DFT results

Calculations on an AbC AcB-stacked antiparallel heterobilayer of HfSe2 on ZrSe2 (stacking sequence read from the bottom up, capital letters denote anions, lattice-matched by strain) with optB86b-vdW (remark: not checked against measurements) yield a computed band gap of 0.34 eV.
With HSE06 on r2SCAN+rVV10 geometries, we obtain for polar orthorhombic ZrO2 (space group Pca2_1) with 3.12% of the cations replaced by Sc and 3.12% by Nb (fully relaxed, single Zr30ScNbO64 SQS) (remark: not checked against measurements) a computed band gap (counting any defect levels) of 4.65 eV.
With DFT (PBEsol), we obtain for tetragonal (P42/nmc) ZrO2 with Ga on 12.5% of the cation sites and compensating vacancies on 3.12% of the O sites (clamped to the polar phase's (001) plane at 0% biaxial strain, in its own lowest orientation, one quasi-random Zr28Ga4O62 cell) (remark: not checked against measurements; the tetragonal cell is distorted, and is tetragonal only on average) a computed band gap (counting any defect levels) of 3.74 eV.
With r2SCAN+rVV10, we obtain for Hf-doped BaTiO3 perovskite (1 Hf replacing Ti per 8 f.u.) (R3m symmetry, under stress-free conditions) (remark: not checked against measurements) a computed band gap of 2.87 eV.
With HSE06 on r2SCAN+rVV10 geometries, we obtain for V,N-codoped t-HfO2 (P42/nmc) with 3.12% V on the cation sublattice and 1.56% N on the anion sublattice (fully relaxed, single Hf31VO63N SQS) (remark: not checked against measurements; the tetragonal cell is distorted, and is tetragonal only on average) a computed band gap (counting any defect levels) of 4.08 eV.
Calculations on a parallel bilayer of SnS2 on H-MoTe2 in AbA BcA stacking (stacking sequence read from the bottom up, capital letters denote anions, lattice-matched by strain) with rev-vdW-DF2 with spin-orbit coupling (remark: not checked against measurements; rough, as the gap is nearly or fully closed) yield a computed band gap of 0.15 eV.
Calculations on SrSnO3 in its perovskite form (-2% biaxial strain in the (110) film plane, Pnma symmetry) with DD-PBE0 on r2SCAN+rVV10 geometries (remark: not checked against measurements) yield a computed band gap of 4.45 eV.
With HSE06 on r2SCAN+rVV10 geometries, we obtain for SrTiO3 in its perovskite form ((001) film, -2% epitaxial strain, I4cm structure) (remark: not checked against measurements) a computed band gap of 3.70 eV.
With DD-PBE0 on r2SCAN+rVV10 geometries, we obtain for Nd-substituted rutile TiO2 (8-f.u. supercell, 2 Nd_Ti, 1 oxygen vacancy) (lowest-energy configuration found, zero stress, space group P1) (remark: not checked against measurements; the rutile cell is partly reconstructed; 4f levels left out) a computed band gap of 4.48 eV.
With HSE06 on r2SCAN+rVV10 geometries, we obtain for wurtzite Al0.75Sc0.25N containing 12.5 at.% gadolinium relative to total cations (0 GPa, one Al30Sc12Gd6N48 quasirandom supercell, lowest of the unconstrained ferroelectric switching paths found, 48 formula units) (remark: 4f levels left out) a computed band gap (at the transition state) of 3.88 eV.
Calculations on antipolar o-HfO2 (Pbca) with 6.25% Sc cation substitution compensated by 1.56% vacancies on the O sublattice (fully relaxed, single Hf30Sc2O63 SQS) with DFT (PBEsol) (remark: not checked against measurements) yield a computed band gap (counting any defect levels) of 3.59 eV.
With HSE06 on r2SCAN+rVV10 geometries, we obtain for h-AlN (layers fixed flat) with 25% In on the cation sublattice in fully substituted c-axis columns (fully relaxed Al36In12N48 supercell) (remark: this method missed its lab check) a computed band gap (counting any defect levels) of 2.88 eV.